First-principles data

Compound; System; Theory; Remark; Result
a-InGaZnO4 at a low density of 5.53 g/cm³; "O atom (of a hydroxyl; neighbours Zn at 1.99 Å (which has 4 O), Ga at 2.07 Å (5 O), In at 2.22 Å (3 O); H at 0.970 Å; 0.97 Å from the defect) at interstitial H (charge -1; as a hydroxyl; nearest metals Zn at 2.5 Å, Ga at 2.6 Å, In at 2.7 Å, Zn at 2.8 Å and Ga at 3.0 Å)"; HSE06 on r²SCAN geometries; "such values missed their lab check; a learned potential made the glass; the structure isn't a minimum in HSE06; metals trap two of the electrons, and in HSE06 such forms are almost never as stable as charge +1; includes a lasting rearrangement of the glass"; "quadrupole coupling C_Q of ¹⁷O -6.44 MHz; field-gradient asymmetry η 0.27"
amorphous In-Ga-Zn oxide (In:Ga:Zn = 10:1:1); "O atom (of a hydroxyl; neighbours In at 2.16 Å (which has 6 O), In at 2.16 Å (6 O), Zn at 2.39 Å (5 O); H at 0.985 Å; 0.98 Å from the defect) at interstitial H (charge +1; as a hydroxyl; nearest metals Zn at 2.2 Å, In at 2.5 Å, In at 2.6 Å, In at 2.7 Å and In at 2.9 Å)"; HSE06 on r²SCAN geometries; "such values missed their lab check; a learned potential made the glass"; "quadrupole coupling C_Q of ¹⁷O -4.73 MHz; field-gradient asymmetry η 0.02"
amorphous 1:3:6 indium-gallium-zinc oxide; O atom (bonded to 1 Ga and 3 Zn at 1.90 to 2.21 Å), defect-free quenched configuration #3; r²SCAN with semicore states; "such values missed their lab check; a learned potential made the glass"; quadrupole coupling C_Q of ¹⁷O 4.64 MHz
amorphous 5:1:3 indium-gallium-zinc oxide; "O atom (bonded to 3 In and 1 Zn; 3.53 Å from the defect) at an O vacancy holding two H (charge +2; as one H on metal and a hydroxyl; the missing O was bonded to 2 In and 1 Zn; nearest metals In at 2.0 Å, In at 2.1 Å, Zn at 2.3 Å, In at 3.2 Å and Zn at 3.3 Å)"; r2SCAN; "such values missed their lab check; a learned potential made the glass"; "quadrupole coupling C_Q of ¹⁷O -0.83 MHz; field-gradient asymmetry η 0.54"
amorphous In-Ga-Zn oxide (In:Ga:Zn = 4:2:3); "O atom (bonded to 1 In and 2 Ga; 3.01 Å from the defect) at an O vacancy holding one H (charge -1; as H on metal; the missing O was bonded to 3 In; nearest metals In at 1.4 Å, In at 2.1 Å, In at 2.3 Å, Zn at 2.9 Å and Zn at 3.3 Å)"; r2SCAN; "such values missed their lab check; a learned potential made the glass; it may ionize in a larger cell; metals trap two of the electrons, and in HSE06 such forms are almost never as stable as charge +1"; "quadrupole coupling C_Q of ¹⁷O 5.45 MHz; field-gradient asymmetry η 0.39"
amorphous InGaO_x (In/Ga = 1/1); O atom (bonded to 3 In at 2.03 to 2.14 Å), defect-free quenched configuration #3; r²SCAN with semicore states; "such values missed their lab check; a learned potential made the glass"; quadrupole coupling C_Q of ¹⁷O 4.31 MHz
amorphous 2:2:1 indium-gallium-zinc oxide; "O atom (bonded to 3 In and 1 Zn; 3.77 Å from the defect) at interstitial H (charge -1; as H on metal; nearest metals Ga at 1.8 Å, Zn at 1.9 Å, In at 2.0 Å, Ga at 3.3 Å and Zn at 3.7 Å)"; HSE06 on r²SCAN geometries; "such values missed their lab check; a learned potential made the glass; usually not the lowest form at this charge"; quadrupole coupling C_Q of ¹⁷O 2.58 MHz
amorphous 1:3:2 indium-gallium-zinc oxide; O atom (bonded to 2 Ga and 1 Zn at 1.84 to 2.00 Å), defect-free quenched configuration #3; LAK on r²SCAN geometries; "such values missed their lab check; a learned potential made the glass"; quadrupole coupling C_Q of ¹⁷O 4.21 MHz
amorphous 2:1:1 indium-gallium-zinc oxide; "O atom (bonded to 1 In, 1 Ga and 1 Zn; 2.66 Å from the defect) at an O vacancy holding two H (charge +2; as one H on metal and a hydroxyl; the missing O was bonded to 2 Ga and 1 Zn; nearest metals Ga at 1.8 Å, Ga at 1.9 Å, Zn at 2.1 Å, Ga at 2.5 Å and Ga at 3.7 Å)"; r2SCAN; "such values missed their lab check; a learned potential made the glass"; "quadrupole coupling C_Q of ¹⁷O 5.50 MHz; field-gradient asymmetry η 0.13"
amorphous 5:1:6 indium-gallium-zinc oxide; "O atom (bonded to 4 Zn; 3.03 Å from the defect) at interstitial H (charge -1; as H on metal; nearest metals Ga at 1.6 Å, Ga at 2.4 Å, Zn at 2.4 Å, Zn at 2.9 Å and In at 3.2 Å)"; HSE06 on r²SCAN geometries; "such values missed their lab check; a learned potential made the glass; usually not the lowest form at this charge"; quadrupole coupling C_Q of ¹⁷O 4.89 MHz
amorphous In-Ga-Zn oxide (In:Ga:Zn = 1:4:1); "O atom (bonded to 1 In and 3 Ga; to 1 In and 2 Ga without the defect; 3.01 Å from the defect) at an O vacancy holding one H (charge +1; as H on metal; the missing O was bonded to 3 Ga; nearest metals Ga at 1.8 Å, Ga at 2.3 Å, Ga at 2.8 Å, Ga at 3.0 Å and Ga at 3.1 Å)"; HSE06 on r²SCAN geometries; "such values missed their lab check; a learned potential made the glass"; quadrupole coupling C_Q of ¹⁷O 5.09 MHz
amorphous 1:1:2 indium-gallium-zinc oxide; O atom (bonded to 1 In and 3 Zn at 1.88 to 2.38 Å), defect-free quenched configuration #6; LAK on r²SCAN geometries; "such values missed their lab check; a learned potential made the glass"; quadrupole coupling C_Q of ¹⁷O 1.07 MHz
amorphous GaZnO_x (Ga/Zn = 5/1); "O atom (bonded to 2 Ga and 1 Zn; to 2 Ga and 2 Zn without the defect; 3.72 Å from the defect) at interstitial H (charge +1; as a hydroxyl; nearest metals Ga at 2.3 Å, Ga at 2.4 Å, Zn at 2.4 Å, Ga at 2.7 Å and Ga at 2.8 Å)"; r2SCAN; "such values missed their lab check; a learned potential made the glass"; "quadrupole coupling C_Q of ¹⁷O -5.56 MHz; field-gradient asymmetry η 0.35"
amorphous InGaO_x (In/Ga = 1/2); "O atom (bonded to 2 In and 1 Ga; 2.98 Å from the defect) at interstitial H (charge +1; as a hydroxyl; nearest metals Ga at 2.5 Å, In at 2.6 Å, In at 2.6 Å, In at 2.9 Å and In at 2.9 Å)"; LAK on r²SCAN geometries; "such values missed their lab check; a learned potential made the glass; includes a lasting rearrangement of the glass"; quadrupole coupling C_Q of ¹⁷O 5.58 MHz
amorphous In-Ga-Zn oxide (In:Ga:Zn = 1:1:4); O atom (bonded to 1 In and 3 Zn at 1.94 to 2.22 Å), defect-free, quenched sample 1; r²SCAN with semicore states; "such values missed their lab check; a learned potential made the glass"; quadrupole coupling C_Q of ¹⁷O 1.90 MHz
amorphous InZnO_x (In/Zn = 5/1); "O atom (bonded to 3 In and 1 Zn; 3.51 Å from the defect) at interstitial H (charge +1; as a hydroxyl; nearest metals Zn at 2.6 Å, In at 2.7 Å, Zn at 2.8 Å, In at 2.9 Å and In at 3.2 Å)"; HSE06 on r²SCAN geometries; "such values missed their lab check; a learned potential made the glass"; quadrupole coupling C_Q of ¹⁷O -2.10 MHz
amorphous GaZnO_x (Ga/Zn = 1/5); "O atom (bonded to 4 Zn; 2.79 Å from the defect) at an O vacancy holding two H (charge 0; as two H on metals; the missing O was bonded to 2 Ga and 1 Zn; nearest metals Ga at 1.7 Å, Zn at 1.9 Å, Ga at 2.9 Å, Zn at 3.4 Å and Zn at 3.6 Å)"; HSE06 on r²SCAN geometries; "such values missed their lab check; a learned potential made the glass; includes a lasting rearrangement of the glass"; quadrupole coupling C_Q of ¹⁷O -1.56 MHz
am-Ga2O3; O atom (bonded to 3 Ga at 1.85 to 1.90 Å) (the lower in coupling of 2 such), defect-free quenched configuration #3; r2SCAN; "such values missed their lab check; a learned potential made the glass"; "quadrupole coupling C_Q of ¹⁷O 4.50 MHz; field-gradient asymmetry η 0.25"
amorphous InGaO_x (In/Ga = 3/1); "O atom (bonded to 3 In and 1 Ga; 3.70 Å from the defect) at interstitial H (charge -1; as H on metal; nearest metals In at 1.8 Å, In at 1.9 Å, Ga at 2.8 Å, Ga at 3.2 Å and In at 3.5 Å)"; r2SCAN; "such values missed their lab check; a learned potential made the glass; usually not the lowest form at this charge"; "quadrupole coupling C_Q of ¹⁷O 2.90 MHz; field-gradient asymmetry η 0.56"
amorphous 2:3:1 indium-gallium-zinc oxide; O atom (bonded to 2 In, 1 Ga and 1 Zn at 1.86 to 2.30 Å), defect-free quenched configuration #1; LAK on r²SCAN geometries; "such values missed their lab check; a learned potential made the glass"; quadrupole coupling C_Q of ¹⁷O -1.20 MHz
amorphous 3:1:1 indium-gallium-zinc oxide; "O atom (bonded to 2 In, 1 Ga and 1 Zn; 3.94 Å from the defect) at interstitial H (charge -1; as a hydroxyl; nearest metals In at 2.7 Å, In at 2.7 Å, In at 3.0 Å, In at 3.3 Å and In at 3.5 Å)"; HSE06 on r²SCAN geometries; "such values missed their lab check; a learned potential made the glass; it may ionize in a larger cell; metals trap two of the electrons, and in HSE06 such forms are almost never as stable as charge +1"; quadrupole coupling C_Q of ¹⁷O 2.43 MHz
amorphous 1:2:1 indium-gallium-zinc oxide; "O atom (bonded to 2 Ga and 1 Zn; 2.48 Å from the defect) at an O vacancy (charge +2; the missing O was bonded to 3 Ga; nearest metals Ga at 2.0 Å, Ga at 2.1 Å, Ga at 2.2 Å, Zn at 2.7 Å and Zn at 3.1 Å)"; LAK on r²SCAN geometries; "such values missed their lab check; a learned potential made the glass"; quadrupole coupling C_Q of ¹⁷O 4.66 MHz
amorphous 2:1:3 indium-gallium-zinc oxide; "O atom (bonded to 2 In and 2 Zn; 2.82 Å from the defect) at an O vacancy holding one H (charge +1; as H on metal; the missing O was bonded to 2 In and 1 Zn; nearest metals Zn at 1.8 Å, In at 2.0 Å, In at 2.3 Å, In at 3.3 Å and Zn at 3.5 Å)"; HSE06 on r²SCAN geometries; "such values missed their lab check; a learned potential made the glass"; quadrupole coupling C_Q of ¹⁷O -2.04 MHz